First-principles data

DFT (PBEsol) gives Pb$_{2}$SbI in R$\bar{3}$m an arithmetic mean of the Voigt and Reuss shear moduli of 18.17 GPa, a modulus of elasticity (Hill average) of 46.65 GPa, a C11 of 62.23 GPa, a C12 of 21.71 GPa, a C13 of 27.17 GPa and a C33 of 47.69 GPa.
DFT (PBEsol) predicts that InLi2RbBrCl5 in P1, triclinic has an arithmetic mean of the Voigt and Reuss shear moduli of 7.31 GPa, a modulus of elasticity (Hill average) of 18.95 GPa, a highest zone-center phonon frequency of the computed cell of 314.4 cm⁻¹, a mixing enthalpy with respect to R$\bar{3}$ RbLi$_{2}$InCl$_{6}$ and R$\bar{3}$ RbLi$_{2}$InBr$_{6}$ of 0.501 meV atom⁻¹, a Poisson's ratio (Voigt–Reuss–Hill average) of 0.296 and a v$_{L}$ (polycrystal) of 3.001 km/s.
SevenNet-0 (machine-learned potential) gives CaCdAsH in P6$_{3}$mc an arithmetic mean of the Voigt and Reuss shear moduli of 20.63 GPa, a modulus of elasticity (Hill average) of 53.24 GPa, a C11 of 73.91 GPa, a C12 of 32.43 GPa, a C13 of 27.45 GPa and a C33 of 60.64 GPa.
PET-OMat-S (machine-learned potential) predicts that Sc3Pt2Zn in P4/mmm has an arithmetic mean of the Voigt and Reuss shear moduli of 44.91 GPa, a modulus of elasticity (Hill average) of 118.4 GPa, a C11 of 155.5 GPa, a C12 of 100.2 GPa, a C13 of 79.71 GPa and a C33 of 147.9 GPa.
SevenNet-0 (machine-learned potential) predicts that Pt$_{4}$Pd$_{6}$LiCu in I4/mmm has an arithmetic mean of the Voigt and Reuss shear moduli of 53.74 GPa, a modulus of elasticity (Hill average) of 146.4 GPa, a highest zone-center phonon frequency of the computed cell of 366.8 cm⁻¹, a mixing enthalpy with respect to P4/mmm Pt$_{2}$Pd$_{3}$Cu and P4/mmm Pt$_{2}$Pd$_{3}$Li of -0.291 meV atom⁻¹, a Poisson's ratio (Voigt–Reuss–Hill average) of 0.362 and a v$_{L}$ (polycrystal) of 4.218 km/s.
SOGGA11 predicts that Hg$_{4}$TeS$_{3}$ in P$\bar{4}$3m has an arithmetic mean of the Voigt and Reuss shear moduli of 15.84 GPa, a modulus of elasticity (Hill average) of 41.31 GPa, a highest zone-center phonon frequency of the computed cell of 211.2 cm⁻¹, a mixing enthalpy with respect to F$\bar{4}$3m HgTe and F$\bar{4}$3m HgS of 24.97 meV atom⁻¹, a Poisson's ratio (Voigt–Reuss–Hill average) of 0.304 and a v$_{L}$ (polycrystal) of 2.868 km/s.
DFT (PBEsol) predicts that MgCdHg2Se4 in P3m1 has an arithmetic mean of the Voigt and Reuss shear moduli of 13.91 GPa, a modulus of elasticity (Hill average) of 38.20 GPa, a C11 of 70.34 GPa, a C12 of 44.28 GPa, a C13 of 35.98 GPa and a C33 of 77.36 GPa.
Stillinger-Weber (force field) gives HgZn$_{3}$S$_{3}$Te in P3m1 an arithmetic mean of the Voigt and Reuss shear moduli of 33.58 GPa, a modulus of elasticity (Hill average) of 90.19 GPa, a C11 of 161.9 GPa, a C12 of 83.23 GPa, a C13 of 63.82 GPa and a C33 of 127.8 GPa.
PET-OMAD-S (machine-learned potential) gives In$_{2}$Ga$_{5}$P$_{7}$ in I$\bar{4}$m2 an arithmetic mean of the Voigt and Reuss shear moduli of 37.76 GPa, a modulus of elasticity (Hill average) of 96.75 GPa, a C11 of 132.3 GPa, a C12 of 31.45 GPa, a C13 of 56.82 GPa and a C33 of 108.9 GPa.
DFT (PBEsol) predicts that Rb2TaNbO6 in R3m has an arithmetic mean of the Voigt and Reuss shear moduli of 37.20 GPa, a modulus of elasticity (Hill average) of 101.5 GPa, a C11 of 237.7 GPa, a C12 of 87.72 GPa and a C13 of 55.27 GPa.
SevenNet-0 (machine-learned potential) predicts that MnPtCoNi$_{5}$ in P4/mmm has an arithmetic mean of the Voigt and Reuss shear moduli of 63.68 GPa, a modulus of elasticity (Hill average) of 173.3 GPa, a C11 of 261.9 GPa, a C12 of 185.9 GPa, a C13 of 180.7 GPa and a C33 of 247.1 GPa.
MACE-MPA-0 (machine-learned potential) gives In4NP2As in Cm an arithmetic mean of the Voigt and Reuss shear moduli of 27.23 GPa, a modulus of elasticity (Hill average) of 72.35 GPa, a Poisson's ratio (Voigt–Reuss–Hill average) of 0.329, a Vickers hardness predicted by an empirical model of 4.111 GPa, a v$_{L}$ (polycrystal) of 4.491 km/s and an isotropic aggregate V$_{S}$ of 2.269 km/s.